Calculated properties

DFT-PBEsol gives wurtzite GaN doped with 33.3% Sc on the cation sites, with the dopants aligned in continuous columns along the c axis (supercell of Ga32Sc16N48, σij = 0 for all components) (remark: the same calculation in r2SCAN+rVV10 missed its lab check) an ε∞ (E ⊥ c) of 6.26 and a high-frequency dielectric constant parallel to the c axis of 6.36.
r2SCAN+rVV10 predicts that Zn/Si co-substituted wurtzite AlN with cation-site fractions of 16.7% Zn and 16.7% Si ((0001) epitaxial film, -2% biaxial strain, alloy modeled by one Al32Zn8Si8N48 SQS) (remark: this method missed its lab check) has an ε∞ (E ⊥ c) of 4.42 and a high-frequency dielectric constant parallel to the c axis of 4.68.
DFT-PBEsol gives wurtzite AlN containing 8.33 at.% lanthanum relative to total cations ((0001) epitaxial film, +1% biaxial strain, alloy modeled by one Al44La4N48 SQS) (remark: the same calculation in r2SCAN+rVV10 missed its lab check) an ε∞ (E ⊥ c) of 5.12 and a high-frequency dielectric constant parallel to the c axis of 5.28.
DFT (LDA) gives wurtzite Al0.75Sc0.25N containing 12.5 at.% indium relative to total cations (0 GPa, Al30Sc12In6N48 quasirandom supercell, single configuration) (remark: the same calculation in r2SCAN+rVV10 missed its lab check) an ε∞ (E ⊥ c) of 5.42 and a high-frequency dielectric constant parallel to the c axis of 5.70.
r2SCAN+rVV10 gives Ca/Hf co-substituted wurtzite AlN with cation-site fractions of 8.33% Ca and 8.33% Hf ((0001) epitaxial film, -3% biaxial strain, alloy modeled by one Al40Ca4Hf4N48 SQS) (remark: this method missed its lab check) an ε∞ (E ⊥ c) of 4.58 and a high-frequency dielectric constant parallel to the c axis of 4.84.
DFT-HSE06 gives Mg/Si co-substituted wurtzite AlN with cation-site fractions of 16.7% Mg and 16.7% Si (0 GPa, Al32Mg8Si8N48 quasirandom supercell, single configuration) (remark: the same calculation in r2SCAN+rVV10 missed its lab check) an ε∞ (E ⊥ c) of 4.16 and a high-frequency dielectric constant parallel to the c axis of 4.33.
DFT-HSE06 gives Ca/Zr co-substituted wurtzite AlN with cation-site fractions of 16.7% Ca and 16.7% Zr (0 GPa, Al32Ca8Zr8N48 quasirandom supercell, single configuration) (remark: the same calculation in r2SCAN+rVV10 missed its lab check) an ε∞ (E ⊥ c) of 4.85 and a high-frequency dielectric constant parallel to the c axis of 4.99.
DFT-r2SCAN predicts that wurtzite GaN with B on 16.7% of the cation sites (stress-free, one quasi-random Ga40B8N48 cell) (remark: the same calculation in r2SCAN+rVV10 missed its lab check) has an ε∞ (E ⊥ c) of 5.34 and a high-frequency dielectric constant parallel to the c axis of 5.59.
DFT-PBEsol gives wurtzite AlN with B on 2.08% of the cation sites (stress-free, one quasi-random Al47BN48 cell) (remark: the same calculation in r2SCAN+rVV10 missed its lab check) an ε∞ (E ⊥ c) of 4.56 and a high-frequency dielectric constant parallel to the c axis of 4.79.
DFT (LDA) gives wurtzite AlN with Sc on 41.7% of the cation sites (stress-free, one quasi-random Al28Sc20N48 cell) (remark: the same calculation in r2SCAN+rVV10 missed its lab check) an ε∞ (E ⊥ c) of 5.58 and a high-frequency dielectric constant parallel to the c axis of 5.94.
r2SCAN+rVV10 predicts that wurtzite AlN containing 33.3 at.% lanthanum relative to total cations ((0001) epitaxial film, +3% biaxial strain, alloy modeled by one Al32La16N48 SQS) (remark: this method missed its lab check) has an ε∞ (E ⊥ c) of 6.01 and a high-frequency dielectric constant parallel to the c axis of 5.94.
r2SCAN+rVV10 gives wurtzite GaN with Zn on 12.5% of the cation sites and Mo on 4.17% of the cation sites (stress-free, one quasi-random Ga40Zn6Mo2N48 cell) (remark: this method missed its lab check) an ε∞ (E ⊥ c) of 6.14 and a high-frequency dielectric constant parallel to the c axis of 6.47.
r2SCAN+rVV10 predicts that layer-ordered wurtzite AlN with Sc on 33.3% of cation sites, all in every second (0001) cation layer (supercell of Al32Sc16N48, σij = 0 for all components) (remark: this method missed its lab check) has an ε∞ (E ⊥ c) of 5.04 and a high-frequency dielectric constant parallel to the c axis of 5.11.
DFT-r2SCAN predicts that wurtzite Al0.67Sc0.33N containing 8.33 at.% gadolinium relative to total cations (0 GPa, Al28Sc16Gd4N48 quasirandom supercell, single configuration) (remark: the same calculation in r2SCAN+rVV10 missed its lab check) has an ε∞ (E ⊥ c) of 5.26 and a high-frequency dielectric constant parallel to the c axis of 5.43.
DFT-PBEsol gives wurtzite AlN with Zn on 8.33% of the cation sites and Si on 8.33% of the cation sites ((0001) film at -3% biaxial strain, one quasi-random Al40Zn4Si4N48 cell) (remark: the same calculation in r2SCAN+rVV10 missed its lab check) an ε∞ (E ⊥ c) of 4.63 and a high-frequency dielectric constant parallel to the c axis of 4.98.
DFT (LDA) predicts that wurtzite Al0.75Sc0.25N with As on 4.17% of the anion sites (stress-free, one quasi-random Al36Sc12N46As2 cell) (remark: the same calculation in r2SCAN+rVV10 missed its lab check) has an ε∞ (E ⊥ c) of 5.51 and a high-frequency dielectric constant parallel to the c axis of 5.84.